r²SCAN predicts that Al on Si's site next to Pt on Si's site in diamond cubic Si (Fd-3m) (charge -1) (remark: such values missed their lab check; the ground state's spin is unsure; one k-point can split like atoms by about 0.3 eV; the frozen core may make Si's shifts 10 to 20% too large) has an initial-state chemical shift of the silicon 2p binding energy for one atom 3.9 Å from the centre of the defect, referenced to the perfect lattice of -0.18 eV, an initial-state Si 2p core-level shift (CLS) in binding energy vs. pristine bulk, mean over 2 atoms 4.0 Å from the defect centre of -0.39 eV, an initial-state Si 2p core-level binding energy shift relative to the pristine crystal, averaged over 2 atoms at 4.1 Å from the defect center (lower value of 2 inequivalent site types at that distance) of -0.40 eV, an average initial-state Si 2p core-level shift (CLS, binding-energy scale) from pristine bulk for 2 atoms in the shell 4.1 Å from the defect center, higher in value of the shell's 2 environments of -0.33 eV, an initial-state ΔEB(Si 2p), defective minus perfect crystal, for a single atom 4.6 Å from the defect centre (lower signed value of 2 site types there) of -0.29 eV and an average initial-state Si 2p core-level shift (CLS, binding-energy scale) from pristine bulk for 2 atoms in the shell 4.6 Å from the defect center, higher in value of the shell's 2 environments of -0.19 eV.
r²SCAN predicts that an oxygen self-interstitial neighboring a hafnium-on-silicon substitution in α-quartz SiO2 (charge state 0) (remark: such values missed their lab check) has an initial-state chemical shift of the silicon 2p binding energy for one atom 4.0 Å from the centre of the defect, referenced to the perfect lattice of -0.22 eV and an initial-state chemical shift of the oxygen 1s binding energy for one atom 4.1 Å from the centre of the defect, referenced to the perfect lattice of -0.01 eV.